Computed values

Task: estimate the r²SCAN result for Lu₂MoO₅ (Cmcm).
Answer: net magnetic moment μ 0.0 μB/atom

Q: What does r2SCAN+U+rVV10 give for Cs2MnI4 (P21/m)?
A: The net magnetic moment μ is 0.0 μB/atom.